Compound  Space group  Functional  Minimum Ac–Se interatomic distance [Å]  Minimum Cs–Se interatomic distance [Å]
CsAcSe2  R-3m  r2SCAN+rVV10  3.13  3.66